Formula & Space group & Theory & r2SCAN-BTE κl ∥ a at 300 K [W m⁻¹ K⁻¹] & κL along b at 300 K (r2SCAN, phonon BTE) [W m⁻¹ K⁻¹] & κL along c at 300 K (r2SCAN-BTE) [W m⁻¹ K⁻¹] & r2SCAN BTE mean free path Λ50 at 50% thermal conductivity accumulation at 300 K [nm] & Average lattice thermal conductivity κL at 300 K without isotope scattering (Boltzmann transport equation, r2SCAN) [W m⁻¹ K⁻¹] & Four-phonon scattering fraction for heat-carrying modes at 300 K from the Boltzmann transport equation with r2SCAN [%] \\
\hline
Ba3Ga2N4 & Pnna & r2SCAN & 1.66 & 3.10 & 1.40 & 7.6 & 2.09 & 6.5 \\